With HSE06 hybrid DFT, we obtain for tetragonal Au4 Hf1 Mn1 (110) (P4/mmm) (9.8 Å thick layer) a magnetic moment of 0.7 μ_B/atom. With DFT (PBEsol), we obtain for neutral interstitial cadmium in tetragonal Cd11 Eu1 (I4$_1$/amd) (24-site supercell, μ_Cd at the Cd-rich limit) a formation energy of 1.5 eV.